Simulation summary

At the HSE06 level, PdCu2K2Cl6 (space group No. 12) shows a calculated direct band gap of 1.90 eV and a calculated E_gap with SO coupling of 1.80 eV. At the r2SCAN level, Ru2Mg2Ge (space group No. 127) shows a Ru quadrupolar coupling magnitude of 32.0 MHz, a highest Ru NQR frequency of 8.52 MHz, a germanium electric field gradient (Vzz) of 22.4 ×10²¹ V/m², a Ge-site field-gradient asymmetry parameter of 0.00, a Ge quadrupolar coupling magnitude of 106 MHz and a highest Ge NQR frequency of 17.7 MHz. According to r2SCAN, GaPd6V (space group No. 123) has an enthalpy of formation of -0.4 eV per atom. According to r2SCAN, Hf3AuC2 (space group P63/mmc) has an electronic density of states at the Fermi level N(EF) of 0.60 per eV per atom. At the HSE06 level, Ca2Fe3O8 (space group P-1) shows a calculated energy gap of 2.1 eV. According to r2SCAN, ZnCu3Pt (space group No. 12) has an electronic density of states at the Fermi level N(EF) of 0.31 per eV per atom. According to r2SCAN+U, HfNiTl2O6 (space group No. 146) has a Hf quadrupolar coupling magnitude of 301 MHz and a highest Hf NQR frequency of 64.6 MHz. According to HSE06, PbCN2 (space group Pnma) has a calculated energy gap of 2.5 eV. At the r2SCAN level, Sn2RhMgSr (space group No. 129) shows a volume of 25 Å^3/atom. At the r2SCAN+U+rVV10 level, LiBiMnBr6 (space group P-31c) shows an enthalpy of formation of -1.1 eV per atom. According to r2SCAN, Ca2SbO2Se2 (space group No. 12) has an enthalpy of formation of -1.9 eV per atom. According to r2SCAN, GaNi5Sc12 (space group No. 71) has a plasma energy of 1.86 eV, a square root of the mean-square Fermi velocity of 1.69 ×10⁵ m/s, a ρ0 × λ of 26.8 ×10⁻¹⁶ Ω m², a minimum plasma frequency of 1.49 eV, a maximum Drude plasma frequency of 2.27 eV and a ρλ along the most favorable axis of 20.8 ×10⁻¹⁶ Ω m². According to r2SCAN+rVV10 shifted to the HSE06 gap, AlCdSbPo (space group No. 160) has a refractive index perpendicular to the c axis at 589 nm of 3.79 and a n (E ∥ c, λ = 589 nm) of 3.99. According to r2SCAN, HgMgS2 (space group No. 156) has a Pugh's ductility index (B/G) of 3.42, a compressional wave velocity of 4.07 km/s, a shear wave velocity of 1.86 km/s, a mean sound speed of 2.10 km/s, a θ_Debye of 216 K and a minimal lattice thermal conductivity (k_min) of 0.52 W/(m·K). At the r2SCAN+U level, SnNiCuO4 (space group No. 74) shows a calculated energy gap of 0.7 eV. At the r2SCAN level, PdRhB (space group No. 43) shows a rhodium electric field gradient (Vzz) of -2.68 ×10²¹ V/m², a Rh-site field-gradient asymmetry parameter of 1, a palladium electric field gradient (Vzz) of -1.01 ×10²¹ V/m², a Pd-site field-gradient asymmetry parameter of 0.49, a Pd quadrupolar coupling magnitude of 16.1 MHz and a highest Pd NQR frequency of 4.63 MHz. According to r2SCAN, BaNi2SbAs (space group I4mm) has a number of electrons in occupied 5p states per Sb atom of 4.0, an antimony 5p band centre (filled states only, Fermi level at zero) of -3.29 eV, a number of electrons in occupied 4s states per As atom of 1.7, an arsenic 4s band centre (filled states only, Fermi level at zero) of -11.49 eV, a number of electrons in occupied 4p states per As atom of 4.1 and an arsenic 4p band centre (filled states only, Fermi level at zero) of -3.67 eV. At the r2SCAN level, InZn5Ca6 (space group No. 65) shows an optical absorption per unit volume of a small spherical particle in water between 400 and 700 nm of 30 μm²/μm³ and an optical absorption per unit volume of a small spherical particle in water between 700 and 1350 nm of 7.4 μm²/μm³. According to r2SCAN, VYSb3 (space group No. 57) has a net magnetization of 0.0 Bohr magnetons per atom. At the r2SCAN level, Al5GaZn (space group No. 123) shows a Zn 3d projected DOS at the Fermi level (states/eV per Zn atom) of 0.015, a Ga 4s projected DOS at the Fermi level (states/eV per Ga atom) of 0.11, a Ga 4p projected DOS at the Fermi level (states/eV per Ga atom) of 0.27 and an Al 3p projected DOS at the Fermi level (states/eV per Al atom) of 0.28. According to r2SCAN+rVV10 shifted to the HSE06 gap, AsOF (space group No. 4) has a refractive index n (λ → ∞) of 1.73, an electronic dielectric constant of 3.00, a real refractive index (589 nm) of 1.76, a zero-frequency electronic birefringence Δn(0) of 0.077, an optical anisotropy Δn (589 nm) of 0.085 and a νd of 37. According to r2SCAN, Al2Pd5U (space group No. 139) has a minimum Pd–Al interatomic distance of 2.56 angstrom and a minimum U–Pd interatomic distance of 2.94 angstrom. According to r2SCAN, Zn16Ta (space group No. 63) has a plasma energy of 3.24 eV, a square root of the mean-square Fermi velocity of 5.34 ×10⁵ m/s, a ρ0 × λ of 27.5 ×10⁻¹⁶ Ω m², a minimum plasma frequency of 2.75 eV, a maximum Drude plasma frequency of 3.69 eV and a ρλ along the most favorable axis of 23.4 ×10⁻¹⁶ Ω m². At the r2SCAN+U+rVV10 shifted to the HSE06 gap level, MnTl2Br4Cl2 (space group No. 139) shows a refractive index n (λ → ∞) of 2.46, an electronic dielectric constant of 6.04, a real refractive index (589 nm) of 3.15, a zero-frequency electronic birefringence Δn(0) of 0.199, an optical anisotropy Δn (589 nm) of 1.018 and a direct-transition absorption onset at α = 1 × 10⁴ cm⁻¹ of 1.41 eV. According to HSE06, PaDySe4 (space group No. 12) (remark: 4f levels left out) has a calculated energy gap of 1.9 eV. According to r2SCAN, V3SbP6O24 (space group No. 1) has an electron effective mass me* at 7° to [01−1] of 12 m0 and a me* (11° from a*) of 42 m0. According to r2SCAN, PdYTeO6 (space group No. 163) has an O quadrupolar coupling magnitude of 7.91 MHz and a highest O NQR frequency of 2.27 MHz. At the r2SCAN level, Ba3Pd4Ge2 (space group C2/m) shows a plasma energy of 3.19 eV, a square root of the mean-square Fermi velocity of 3.95 ×10⁵ m/s, a ρ0 × λ of 21.7 ×10⁻¹⁶ Ω m², a minimum plasma frequency of 1.23 eV, a maximum Drude plasma frequency of 4.49 eV and a ρλ along the most favorable axis of 12.6 ×10⁻¹⁶ Ω m². At the r2SCAN level, Ni3Bi4 (space group C2/m) shows an elastic constant C44 of 38.5 GPa, an elastic constant C55 of 34.2 GPa, an elastic constant C66 of 32.5 GPa, an elastic constant C15 of -11.5 GPa, an elastic constant C25 of 0.5 GPa and an elastic constant C35 of 3.7 GPa. According to r2SCAN, LaNi2Pt3 (space group P6/mmm) has an average interband dielectric loss factor ε″ over the 800–2500 nm band of 52. At the HSE06 level, IrTiO4 (space group No. 7) shows a calculated direct band gap of 1.13 eV. According to r2SCAN+U, Nb2TiBa3O9 (space group No. 164) has a ρλ product along the least favorable axis of 26.7 ×10⁻¹⁶ Ω m².